Calculated properties

When Rb3C6F2 (R-3m) is calculated with r2SCAN meta-GGA, the polarization contrast in reflectance at 633 nm is 79 points, the ⟨ε$_{2}$^inter⟩ (λ = 800–2500 nm) is 0.3, the mean absorption cross section per unit volume of a small sphere in water at wavelengths from 700 to 1350 nm is 43.8 μm² per μm³ and the mean absorption cross section per unit volume of a small sphere in water at wavelengths from 400 to 700 nm is 8.6 μm² per μm³.
We ran r2SCAN meta-GGA on AcTiO3 (I4/mcm) and found that its polarization contrast in reflectance at 633 nm is 23 points.
We ran r2SCAN meta-GGA on Ca$_{3}$YO$_{4}$ (C2/m) and found that its polarization contrast in reflectance at 633 nm is 32 points, its ⟨ε$_{2}$^inter⟩ (λ = 800–2500 nm) is 1.4, its mean absorption cross section per unit volume of a small sphere in water at wavelengths from 700 to 1350 nm is 52.1 μm² per μm³ and its mean absorption cross section per unit volume of a small sphere in water at wavelengths from 400 to 700 nm is 9.6 μm² per μm³.
When Sc$_{3}$As$_{2}$S (Immm) is calculated with r2SCAN+rVV10, the polarization contrast in reflectance at 633 nm is 1 points.